[r2SCAN+rVV10] AuTeBr [P21/c]: 4p orbital population per Br atom (occupied states) = 5.5, Br 4p-band center vs. VBM (occupied states) = -1.98 eV
[r2SCAN+U] Ca3Ti2Si3O12 garnet: shortest Si–O bond length = 1.64 Å, shortest Ti–O bond length = 2.06 Å, shortest Ca–O bond length = 2.38 Å
[r2SCAN+rVV10] KSnAsTe3 [P21/m]: ⟨q_Bader⟩(K) = 0.80 e, ⟨q_Bader⟩(Sn) = 0.46 e, ⟨q_Bader⟩(As) = 0.30 e, ⟨q_Bader⟩(Te) = -0.52 e
[HSE] calcium lanthanum nitride (Ca3La2N4) [C2/m]: calculated direct gap Eg^dir = 0.52 eV, calculated band gap in the presence of spin-orbit coupling = 0.39 eV, calculated direct band gap with SOC = 0.54 eV
[r²SCAN] rubidium gold oxide (Rb4AuO4) [I4/m]: formation energy relative to the convex hull = 54 meV/atom, crystal binding energy relative to isolated atoms = 3.03 eV atom⁻¹, crystallographic density Dx = 5.28 g/cc, ΔHf (incl. SOC) = -1.072 eV atom⁻¹
[r2SCAN+U] MgCoFe2Ti3(PO4)6 [P1]: local magnetic moment on Co = 2.59 μ_B
[r²SCAN] MgAu2Zn2 [I4/mmm]: g(EF) = 0.28 per eV per atom
[r²SCAN] calcium nickel platinum carbide (Ca3Ni6PtC2) [R-3m]: bulk modulus B = 128 GPa
[r²SCAN] sodium manganese thorium selenide (Na3Mn2ThSe6) [C2/m]: shortest Mn–Se bond length = 2.67 Å, shortest Th–Se bond length = 2.88 Å, shortest Na–Se bond length = 2.89 Å
[r2SCAN shifted to the HSE06 gap + SOC] K2PbI2F2 [I4/mmm]: refractive index extrapolated to infinite wavelength = 1.93, optical permittivity ε_opt = 3.72, index of refraction n for 589 nm light = 2.02, long-wavelength refractive-index anisotropy = 0.348, birefringence value (Δn) at λ = 589 nm = 0.454, reciprocal dispersive power = 12
[r²SCAN] gold antimonide (AuSb) [P63/mmc]: EFG Vzz (Sb) = -1.01 ×10²¹ V/m², EFG asymmetry parameter η at the Sb site = 0.00, magnitude of CQ(Sb) = 13.3 MHz, position of the highest-frequency peak in the antimony NQR spectrum = 3.99 MHz
[r²SCAN] Ba2MgPt4Zn3 intermetallic [P-4m2]: calculated band-gap energy = 0.0 eV
[r²SCAN] lanthanum gold oxide (LaAuO2) [R-3m]: ΔHf = -2.4 eV atom⁻¹
[r²SCAN] Fe5ZnAl6 intermetallic [Cmmm]: g(EF) = 0.34 per eV per atom
[r²SCAN] CoZr6Cl15 [Im-3m]: rate of change of the band gap with pressure = -41.3 meV/GPa, calculated hydrostatic deformation potential of the gap (dE_g/dlnV) = 1.36 eV, calculated volume deformation potential of the minimum direct band gap = 1.36 eV, bulk modulus (K) = 33.0 GPa
[r²SCAN] MgV2O6 [C2/m]: stiffness matrix element C46 = 3.5 GPa
[r²SCAN] LaZrAsO [P4/nmm]: plasma energy ħω_p = 3.28 eV, Fermi-surface rms average of vF = 4.06 ×10⁵ m/s, bulk resistivity × electron mean free path = 19.8 ×10⁻¹⁶ Ω m², ωp,min = 0.49 eV, maximum Drude plasma frequency = 4.01 eV, ρλ along the most favorable axis = 13.3 ×10⁻¹⁶ Ω m²
[r²SCAN] Sr3Au3Zn8 [C2/m]: Sr-4d N(EF) per eV per Sr atom = 0.68, Au-5d N(EF) per eV per Au atom = 0.052, Zn-3d N(EF) per eV per Zn atom = 0.006
[r2SCAN shifted to the HSE06 gap] copper titanium selenide (Cu4TiSe4) [I-42m]: refractive index extrapolated to infinite wavelength = 3.00, optical permittivity ε_opt = 8.99, index of refraction n for 589 nm light = 3.63, long-wavelength refractive-index anisotropy = 0.028, birefringence value (Δn) at λ = 589 nm = 0.094, threshold energy for direct absorption of 1 per micrometer = 2.46 eV
[r2SCAN+rVV10] rubidium lanthanum protactinium telluride (Rb2LaPaTe4) [P2/m]: ⟨V_Bader⟩(Rb) = 29.8 Å3, ⟨V_Bader⟩(La) = 24.0 Å3, ⟨V_Bader⟩(Pa) = 25.2 Å3, ⟨V_Bader⟩(Te) = 51.0 Å3
[r²SCAN] Y3MgRhPt2Zn2 [Amm2]: plasma energy ħω_p = 3.24 eV, Fermi-surface rms average of vF = 4.00 ×10⁵ m/s, bulk resistivity × electron mean free path = 20.1 ×10⁻¹⁶ Ω m², ωp,min = 2.80 eV, maximum Drude plasma frequency = 3.87 eV, ρλ along the most favorable axis = 13.3 ×10⁻¹⁶ Ω m²
[r²SCAN] SrCaZn4 intermetallic [F-43m]: closest Zn–Zn contact distance = 2.80 Å, shortest Ca–Zn bond length = 3.29 Å, shortest Sr–Zn bond length = 3.30 Å
[r2SCAN+rVV10] ZrSnSe3S [Pmn21], 119Sn Mössbauer spectrum: chemical isomer shift of tin relative to SnO2 or CaSnO3 = 1.41 mm/s, quadrupole splitting ΔEQ of Sn = -0.56 mm/s, EFG Vzz (Sn) = 6.77 ×10²¹ V/m², EFG asymmetry parameter η at the Sn site = 0.02
[r²SCAN] strontium gold gallium germanide (Sr2AuGa3Ge4) [P-4m2]: 4s orbital population per Ge atom (occupied states) = 1.4, DOS-weighted average of E − EF over occupied Ge 4s states = -8.58 eV, 4p orbital population per Ge atom (occupied states) = 3.0, DOS-weighted average of E − EF over occupied Ge 4p states = -3.37 eV
[r²SCAN] La2Rh5Zn2Bi intermetallic [P4/mbm]: R at λ = 450 nm = 47 %, R at λ = 550 nm = 52 %, R at λ = 633 nm = 51 %, R at λ = 650 nm = 51 %
[HSE] LiEuNiF6 [P-31c]: calculated band-gap energy = 3.4 eV
[r2SCAN+U shifted to the HSE06 gap] lithium yttrium molybdenum oxide (LiY2MoO6) [P21/c]: refractive index n for 589 nm light polarised at 24° to the c axis = 2.24, b-axis refractive index at 589 nm = 2.33, refractive index at 589 nm in a direction 57° from the a axis = 2.54
[HSE] PuOCl [R-3m]: calculated band-gap energy = 3.0 eV
[r2SCAN+rVV10] Zr2PTe2 [R-3m]: ε2 at 0.5 eV excluding the intraband (Drude) term = 20, ε2 at 0.75 eV excluding the intraband (Drude) term = 14, ε2 at 1 eV excluding the intraband (Drude) term = 7.4, ε2 at 1.25 eV excluding the intraband (Drude) term = 6.5, ε2 at 1.5 eV excluding the intraband (Drude) term = 6.7, ε2 at 2 eV excluding the intraband (Drude) term = 12
[r²SCAN] CeAuAl [Pnma]: net magnetic moment μ = 0.4 μB/atom
[r2SCAN+rVV10] strontium samarium indium bromide (SrSmInBr6) [P-31c]: ⟨q_Bader⟩(Sr) = 1.59 e, ⟨q_Bader⟩(Sm) = 2.03 e, ⟨q_Bader⟩(In) = 0.78 e, ⟨q_Bader⟩(Br) = -0.73 e
[r²SCAN] Ba2RhIr intermetallic [Amm2]: R at λ = 450 nm = 46 %, R at λ = 550 nm = 46 %, R at λ = 633 nm = 45 %, R at λ = 650 nm = 44 %